{"compound": "Zr2S (zirconium sulfide)", "space_group": "Pnnm, no. 58", "system": "600 K", "method": "DFT (r2SCAN)", "frequency at 50% cumulative lattice thermal conductivity for 100 nm grains [1/cm]": 80, "frequency at 90% cumulative lattice thermal conductivity for 100 nm grains [1/cm]": 143}
{"compound": "YMnAlO5 (yttrium manganese aluminum oxide)", "space_group": "Pbam, no. 55", "system": "600 K", "method": "r²SCAN+U", "frequency at 50% cumulative lattice thermal conductivity for 100 nm grains [1/cm]": 102, "frequency at 90% cumulative lattice thermal conductivity for 100 nm grains [1/cm]": 352}